Computed values

DFT-PBEsol run on ZrIr2Ni [P4/mmm], Fe substituting for Ni, 1 in 8 finished: substitution energy = 0.42 eV
SevenNet-0 (machine-learned potential) run on Ti4InBiN2 [P-6m2], P substituting for N, 1 in 8 finished: substitution energy = 1.58 eV
DFT-r2SCAN run on rock-salt MgSe [Fm-3m], Ca substituting for Mg, 1 in 27 finished: substitution energy = -1.48 eV
r²SCAN+D3(BJ) run on AlB4P3As2 [R3m], Sb substituting for P (site 1 of 3), 1 in 12 finished: substitution energy = 1.67 eV
BLYP run on tetragonal Al4IrNi2Rh [P4/mmm], point defect Cu_Ni, sublattice concentration 1/8 (remark: doubtful: it includes the strain energy of another functional's geometry) finished: substitution energy = 0.80 eV
SevenNet-0 (machine-learned potential) run on hexagonal Cr3Hf2Si [P63/mmc], point defect Nb_Hf, sublattice concentration 1/12 finished: substitution energy = 0.13 eV
rev-vdW-DF2 run on Ca3Cu2 [P4/mbm], Y substituting for Ca (6-fold site), 1 in 18 (remark: doubtful: it includes the strain energy of another functional's geometry) finished: substitution energy = -0.09 eV
r²SCAN+SOC run on orthorhombic ordered Sn0.5Ge0.25Si0.25 [I212121], point defect Bi_Sn (next to 2 Ge and 2 Sn), sublattice concentration 1/16 (remark: doubtful: it includes the strain energy of another functional's geometry) finished: substitution energy = 0.72 eV
optPBE-vdW run on trigonal Se3Sn2Sr [P-3m1], point defect Cl_Se (next to 6 Sn), sublattice concentration 1/12 finished: substitution energy = -0.03 eV
DFT-HSE06 run on trigonal Ge3Pd6Sr2 [P31m], point defect Zr_Sr, sublattice concentration 1/6 (remark: doubtful: it includes the strain energy of another functional's geometry) finished: substitution energy = 0.40 eV
r²SCAN+SOC run on monoclinic ordered WS1.75Te0.25 [Pm], point defect P_S (site 7 of 7), sublattice concentration 1/28 (remark: doubtful: it includes the strain energy of another functional's geometry) finished: substitution energy = 1.83 eV
PET-OMat-S (machine-learned potential) run on beta-PbO [Pbcm], Na substituting for Pb, 1 in 16 (remark: doubtful: it includes the strain energy of another functional's geometry) finished: substitution energy = 0.02 eV
r²SCAN+D3(BJ)-ATM run on Ba2WInO6 [Fm-3m], Cs substituting for Ba, 1 in 8 finished: substitution energy = 1.63 eV
DFT-HSE06 run on rhombohedral Ga4PtRu3 [R-3m], point defect Cd_Ga (14-fold site), sublattice concentration 1/16 finished: substitution energy = 1.95 eV
SevenNet-l3i5 (machine-learned potential) run on trigonal PtS8SnZr2 [P-3m1], point defect Rh_Pt, sublattice concentration 1/4 (remark: doubtful: it includes the strain energy of another functional's geometry) finished: substitution energy = -0.08 eV
DFT-PBEsol run on chalcopyrite ZnGeP2 [I-42d], Te substituting for Ge, 1 in 8 finished: substitution energy = 2.61 eV
DFT-r2SCAN run on monoclinic Pt4Si4Zr3 [C2/m], point defect Ga_Si (next to 6 Pt and 3 Zr), sublattice concentration 1/12 finished: substitution energy = 0.29 eV
DFT-HSE06 run on D022 TiAl3 [I4/mmm], Fe substituting for Ti, 1 in 9 (remark: doubtful) finished: substitution energy = 1.54 eV
DFT (LDA) run on O4SiZn2-II, point defect H_O, sublattice concentration 1/16 (remark: doubtful: it includes the strain energy of another functional's geometry) finished: substitution energy = 6.11 eV
r²SCAN+rVV10 run on tetragonal AsAu5Mg [P4/mmm], point defect Ag_Au (10-fold site), sublattice concentration 1/20 (remark: doubtful: it includes the strain energy of another functional's geometry) finished: substitution energy = 0.01 eV
TM run on trigonal BPt2Y [P3212], point defect Ir_Pt, sublattice concentration 1/18 (remark: doubtful: it includes the strain energy of another functional's geometry) finished: substitution energy = 0.49 eV
vdW-DF2 run on rhombohedral Mo3Te4 [R-3], point defect Mn_Mo, sublattice concentration 1/12 (remark: doubtful: it includes the strain energy of another functional's geometry) finished: substitution energy = 0.23 eV
DFT-r2SCAN run on Ca2PtNiN [P4/mmm], Sn substituting for Pt, 1 in 6 finished: substitution energy = 1.12 eV
DFT-HSE06 run on cubic N4YZr3 [Pm-3m], point defect Sc_Zr, sublattice concentration 1/12 (remark: doubtful) finished: substitution energy = -0.45 eV